| Formula | Symmetry | System | Method | Remark | Result |
|---|---|---|---|---|---|
| Co-Ag compound CoAg | R-3m | treated as non-magnetic | WC | doubtful | D(E) averaged from about 0.4 eV below to about 0.4 eV above EF 1.926 states/eV per atom |
| TaSi5C6 | P3m1 | - | MS2 | - | D(E) averaged from about 0.4 eV below to about 0.4 eV above EF 0.174 states/eV per atom |
| Hg2Re2O7 (mercury rhenium oxide) | Fd-3m | - | revPBE | - | D(E) averaged from about 0.4 eV below to about 0.4 eV above EF 0.554 states/eV per atom; electron spin polarization in an energy window around EF -0.24 %; largest on-site spin moment 0.308 Bohr magnetons |
| CoNi2Al3 | P2/m | - | LAK | - | D(E) averaged from about 0.4 eV below to about 0.4 eV above EF 0.557 states/eV per atom |